{"formula": "β-HgS", "sg": "F-43m", "expt.": "C11 = 81.3 GPa (cubic), C12 = 62.2 GPa (cubic), C44 = 26.4 GPa (cubic)", "xc": "PBEsol+D3(BJ)", "G_VRH [GPa]": 14.06, "polycrystalline Young's modulus (Hill) [GPa]": 39.39, "stiffness matrix element C11 [GPa]": 75.35, "stiffness matrix element C12 [GPa]": 61.15, "stiffness matrix element C44 [GPa]": 22.17, "polycrystalline Poisson's ratio ν (Hill average)": 0.400}
{"formula": "Be3MgO4", "sg": "Cm", "xc": "MACE-MPA-0 (machine-learned potential)", "G_VRH [GPa]": 82.84, "polycrystalline Young's modulus (Hill) [GPa]": 214.1}